PuTe2 (P4/nmm), (001) surface, 8.7 Å film; DFT (PBEsol); surface energy: 0.43 J/m^2
(010)-oriented BaCd2Cs2Te4 surface (C2/m), 7.1 Å film; PBEsol+D3(BJ) (remark: doubtful: it includes the strain energy of another functional's geometry); surface energy: 0.63 J/m^2
VGa2Al8 (P-1), (001) surface, 13.9 Å film; r2SCAN meta-GGA (remark: doubtful: it includes the strain energy of another functional's geometry); surface energy: 0.97 J/m^2
AuCu2 (I4/mmm), (110) surface, 6.5 Å film; MACE-MPA-0 (machine-learned potential); surface energy: 0.94 J/m^2
RhPt2 (I41/amd), (101) surface, 7.6 Å film; TM (remark: doubtful: it includes the strain energy of another functional's geometry); surface energy: 2.76 J/m^2
(010)-oriented PdZn5 surface (Cmmm), 17.3 Å film; DFT (PBEsol); surface energy: 1.31 J/m^2
(001)-oriented GaLa2N3 surface (C2/c), 17.8 Å film; r2SCAN+D3(BJ)-ATM+SOC; surface energy: 1.54 J/m^2
(11-20)-oriented AsLa2Pd2Si surface (P-6m2), 6.4 Å film; r2SCAN+SOC (remark: doubtful: it includes the strain energy of another functional's geometry); surface energy: 1.31 J/m^2
La4CSe3 (P2/c), (110) surface, 10.7 Å film; BLYP (remark: doubtful: it includes the strain energy of another functional's geometry); surface energy: 0.60 J/m^2
(10-10)-oriented CaScSe2 surface (R-3m), 4.5 Å film; SOGGA (remark: doubtful: it includes the strain energy of another functional's geometry); surface energy: 0.89 J/m^2
(100)-oriented AsBaCu surface (I4_1md), 4.4 Å film; r2SCAN+D3(BJ)+SOC (remark: doubtful: it includes the strain energy of another functional's geometry); surface energy: 0.86 J/m^2
(110)-oriented AgPtScZn surface (F-43m), 9.0 Å film; DFT (PBEsol); surface energy: 1.22 J/m^2
(11-20)-oriented BaIn2Ir surface (R3m), 9.3 Å film; r2SCAN+SOC (remark: doubtful: it includes the strain energy of another functional's geometry); surface energy: 0.75 J/m^2
(001)-oriented Al2CoNi2 surface (I4/mmm), 7.2 Å film; HISS (remark: doubtful: it includes the strain energy of another functional's geometry); surface energy: 2.29 J/m^2
(10-10)-oriented La2O3Y surface (P-3m1), 12.1 Å film; BEEF-vdW (remark: doubtful: it includes the strain energy of another functional's geometry); surface energy: 1.06 J/m^2
(10-10)-oriented Sc6SiSn2 surface (P-62m), 13.3 Å film; DFT (PBEsol); surface energy: 1.43 J/m^2
(10-10)-oriented AlGa2Ni4Y surface (R-3m), 3.5 Å film; HSE06 hybrid DFT (remark: doubtful: it includes the strain energy of another functional's geometry); surface energy: 1.70 J/m^2
(11-20)-oriented Co3FeNi3 surface (R3m), 3.7 Å film; MEAM (force field); surface energy: 2.07 J/m^2
(10-10)-oriented AlCu5 surface (P-62m), 7.6 Å film; vdW-DF3-opt2 (remark: doubtful: it includes the strain energy of another functional's geometry); surface energy: 1.86 J/m^2
(110)-oriented MgTe3Zn2 surface (Cmc2_1), 12.8 Å film; PET-OMat-S (machine-learned potential); surface energy: 0.22 J/m^2
(311)-oriented L12 AgPt3 surface, 3.6 Å film; HSEsol (remark: doubtful: it includes the strain energy of another functional's geometry); surface energy: 1.87 J/m^2
(100)-oriented CaCu4Zn4 surface (I4/m), 8.2 Å film; rMS-RPBEl (remark: doubtful: it includes the strain energy of another functional's geometry); surface energy: 0.65 J/m^2
(010)-oriented In2La3 surface (Immm), 11.1 Å film; MACE-MPA-0 (machine-learned potential); surface energy: 0.80 J/m^2
(100)-oriented Fe7Mn surface (Cmmm), 4.2 Å film; MACE-MPA-0 (machine-learned potential); surface energy: 2.53 J/m^2
LiSb3O4Cl2 (Amm2), (110) surface, 3.7 Å film; r2SCAN meta-GGA; surface energy: 0.35 J/m^2
(100)-oriented NiRuScSi2 surface (I-4m2), 11.5 Å film; HSE06 hybrid DFT (remark: doubtful: it includes the strain energy of another functional's geometry); surface energy: 2.27 J/m^2
(110)-oriented AgBaS2ScSe surface (Cmcm), 7.7 Å film; DFT (PBEsol); surface energy: 0.47 J/m^2
(110)-oriented AuCuHfIn surface (F-43m), 4.6 Å film; optB88-vdW (remark: doubtful: it includes the strain energy of another functional's geometry); surface energy: 1.14 J/m^2
Rb2MgCl2I2 (I4/mmm), (100) surface, 5.1 Å film; DFT (PBEsol); surface energy: 0.17 J/m^2
HfTeH2 (R3m), (11-20) surface, 8.9 Å film; r2SCAN meta-GGA; surface energy: 0.60 J/m^2
(10-10)-oriented CuGaLa surface (P-62m), 18.2 Å film; DFT (PBEsol); surface energy: 1.19 J/m^2
(11-20)-oriented AuCuGa2O4 surface (P-6m2), 4.5 Å film; MACE-MPA-0+D3(BJ) (machine-learned potential); surface energy: 1.27 J/m^2